First-principles data

Calculations on a surface Hf atom (bonded to 5 O and N, and to F of the adsorbate; 1.2 Å below the adsorbate-free surface's top heavy atom) beside reacted HF (split into F (on Hf) and H (on N)) on aminated monoclinic HfO2(001) with 3.8 × 10¹⁴ cm⁻² bridging NH2 and 3.8 × 10¹⁴ cm⁻² bridging OH (adsorption density 0.95 nm⁻²) with r2SCAN+rVV10 (remark: the surface is metastable, as it has a lower form; other products may be lower) yield a shortest Hf–O bond of 2.00 Å, a d_max(Hf–O) of 2.23 Å, a bond distance R(Hf–N) of 2.38 Å and a bond length between surface Hf and adsorbate F of 2.13 Å.
Calculations on antipolar orthorhombic (Pbca) HfO2 with Ce on 12.5% of the cation sites (clamped to the polar phase's (111) plane at 0% biaxial strain, in its own lowest orientation, one quasi-random Hf28Ce4O64 cell) with r2SCAN+rVV10 yield an effective CN of Ce of 6.8, an average length of bonds to Ce of 2.268 Å, an effective CN of Hf of 6.8, an average length of bonds to Hf of 2.141 Å, an effective CN of O of 3.4 and an average length of bonds to O of 2.151 Å.
With rev-vdW-DF2, we obtain for an ordered monolayer of the carboxylic acid C19H38O2 (R-COOH → RCOO* + ½ H2, R = octadecyl) on bare Re(0001) (5.08 molecules per nm², 1 per cell) (remark: this kind of calculation missed its lab check; such tilts were far too large) a tail-group tilt (from surface normal) of 32 °.
Calculations on the reactant complex of the gas-phase protolysis Sc(acac)3 + HI → Sc(acac)2I + Hacac (singlet; Hacac: acetylacetone (enol), acac: acetylacetonate) with PBE0-D3(BJ)//ωB97X-D3(BJ) (remark: not checked against measurements) yield a ΔH_298 with respect to the isolated reactants of -26.6 kJ/mol.
With DFT-r2SCAN, we obtain for a Ga atom (neighbours O at 1.81, 1.85 and 1.86 Å; H at 1.80 Å; nearest metal Zn at 2.86 Å; 1.65 Å from the defect) at an O vacancy holding one H (charge 0; as H on metal; the missing O was bonded to 2 Ga and 1 Zn; nearest metals Ga at 1.7 Å, Ga at 1.9 Å, Zn at 2.3 Å, Zn at 3.0 Å and Zn at 3.3 Å) in amorphous Ga-Zn-O with Ga:Zn = 1:1 (remark: a learned potential made the glass; it may ionize in a larger cell; this form is never the stable one in HSE06) a s-orbital spin population in the atom's PAW sphere of 0.045 electrons, an α minus β p-electron population in the atom's PAW sphere of 0.049 electrons and a local d spin magnetization in the PAW sphere of 0.011 electrons.
With harmonic transition-state theory on r2SCAN+rVV10//rev-vdW-DF2, we obtain for the reaction MoO2(acac)2* + O* → MoO2(CH3C(O)CHC(CH2)O)(acac)* + OH* on Mo(321) (acac: acetylacetonate) (remark: the same calculation in rev-vdW-DF2 missed its lab check on barriers; the barrier may be far too high, as the path may not begin at the reactant's lowest pose) a log₁₀(k1/s⁻¹), forward step, per site with θ = 1 for each adsorbed reactant, T = 200 °C of -4.2, a log₁₀(k1/s⁻¹), forward step, per site with θ = 1 for each adsorbed reactant, T = 300 °C of -1.5, a log₁₀(k1/s⁻¹), forward step, per site with θ = 1 for each adsorbed reactant, T = 400 °C of 0.4 and a log10 of the reverse reaction rate per site in s⁻¹ at unit coverages and 300 °C of -7.7.
Calculations on the band of the in-plane vibration of H bonded to three Rh (the lower in wavenumber of 2 such; one mode per cell) at the reacting site before the step F* + H* → HF (earlier: HF dissociates at a bond to H) on clean Rh(111) (cell area 1.0 nm²) with rev-vdW-DF2 (remark: not checked against measurements) yield an integrated IR absorption intensity per cell, polarised along the surface normal of 0.0 km/mol.
Calculations on zinc in an interstitial position in ZrC (Fm-3m, No. 225) with DFT-r2SCAN (remark: not checked against measurements) yield a Zn defect formation energy (reference: elemental bulk Zn) of 5.52 eV.
With HSE06-D3(BJ)//r2SCAN+rVV10, we obtain for the reaction Ti(NMe2)3* → Ti(NMe2)2* + NMe2* (further dissociation; following Ti(NMe2)4 → Ti(NMe2)3* + NMe2*; the grafted Ti is bonded to three N of the surface) on bare β-Si3N4(0001) (1.50 nm² supercell) (remark: not checked against measurements; the initial surface has a lower form) a reaction energy (E_products − E_reactants) of -1.19 eV.
Calculations on vanadium replacing zirconium in monoclinic ZrO2 (ground-state configuration in each charge state) with DFT-HSE06 (remark: the supercell may bias an open shell's anisotropy; not checked against measurements) yield a (0/-1) charge transition level above the VBM at -1.5% hydrostatic volume change of 2.537 eV, a (0/-1) charge transition level above the VBM at +1.5% hydrostatic volume change of 2.497 eV, a thermodynamic transition level ε(0/-1) relative to the valence band maximum under -2% biaxial strain in the (001) plane of 2.791 eV, a thermodynamic transition level ε(0/-1) relative to the valence band maximum under +2% biaxial strain in the (001) plane of 2.323 eV, a CTL (0/-1) referenced to the valence band edge at -1% strain, uniaxial loading along [100] of 2.545 eV and a CTL (0/-1) referenced to the valence band edge at +1% strain, uniaxial loading along [100] of 2.447 eV.
With r2SCAN with half a core hole, we obtain for an O atom (neighbours Ga at 1.83 Å (which has 4 O), Ga at 1.93 Å (5 O), Ga at 1.99 Å (5 O); 2.71 Å from the defect) at an O vacancy (charge +2; the missing O was bonded to 1 In and 2 Ga; nearest metals In at 2.0 Å, Ga at 2.7 Å, Ga at 3.0 Å, Ga at 3.2 Å and Ga at 3.7 Å) in low-density amorphous InGaZnO4 (4.75 g/cm³) (1 eV line broadening, absolute energy scale set by the measured peak of ZnO) (remark: such values missed their lab check; a learned potential made the glass; includes a lasting rearrangement of the glass) an oxygen K-edge XAS onset (0.25 Mb cross-section threshold) of 532.37 eV, an absorption-weighted mean photon energy ⟨E⟩ at the O K edge from 528 to 548 eV of 539.29 eV, a photon energy of the 1st of 3 absorption maxima at the oxygen K edge of 535.1 eV, an O K-edge photoabsorption peak location (no. 2 of 3) of 536.8 eV and a photon energy at the 3rd of 3 O K-edge absorption maxima of 540.1 eV.
Calculations on a Ga atom (bonded to 5 O at 1.86 to 2.00 Å) in a-In–Ga–Zn–O with cation ratio In:Ga:Zn = 1:4:1 (pristine structure from quench run 3) with LAK on r2SCAN geometries (remark: such values missed their lab check; a learned potential made the glass) yield a ⁷¹Ga quadrupole coupling C_Q (eQV_zz/h) of 10.8 MHz.
Calculations on an isolated Au adatom on Co(0001) under 1.5% biaxial tensile strain with transition-state theory on RPBE (remark: not checked against measurements; only a scale, as the barrier is under 3 kT) yield a hopping rate per path in the easiest direction at 100 °C of 8.3e+10 s⁻¹, a hopping rate per path in the easiest direction at 250 °C of 1.7e+11 s⁻¹ and a hopping rate per path in the easiest direction at 400 °C of 2.5e+11 s⁻¹.
Calculations on the reaction Si-CH3 + HBr → Si-Br + CH4 of one molecule with one Si-CH3 bond in Si22C22O33H66 supercell representing low-k OSG (SiCOH) with one terminal methyl per Si (at one 1.84 Å bond picked as typical, with the attacked Si bonded to O at 1.63, O at 1.63, O at 1.63 and C at 1.84 Å, and the leaving C to 3 H and 1 Si at angles of 111°, 111° and 111° to the bond, before the molecule comes) with r2SCAN+rVV10 (remark: the glass is a bond-switching model) yield a q_Bader(attacked Si) of 3.16 e and an AIM charge on the departing carbon atom of -0.75 e.
Calculations on the elementary step CH2C(C)CH* → CH2CC* + CH* over Al/Cu-terminated η2-CuAl(001) with lattice axes ordered b < c < a with optB88-vdW//rev-vdW-DF2 (remark: the same calculation in rev-vdW-DF2 missed its lab check) yield a transition-state energy relative to the adsorbed reactant of 1.44 eV.
With r2SCAN+rVV10, we obtain for the band of the torsion of CH3 bonded to N (mixed with the skeletal bend at Hf bonded to three N and O; rock of CH3 bonded to N; 2 modes per cell) at the reacting site after the step Zn-O-H* + Hf(NMe2)4 → Zn-O-Hf(NMe2)3* + HNMe2 (earlier: ZnMe2 binds at O-H and loses Me as CH4, then H2O replaces the grafted group's Me with OH, releasing CH4) on hydroxylated (101) face of α-cristobalite SiO2 with 4.9 OH nm⁻² present as single silanols (cell area 1.6 nm²) (remark: not checked against measurements; the product may have lower forms) an integrated IR absorption intensity per cell, polarised along the surface normal of 2.3 km/mol.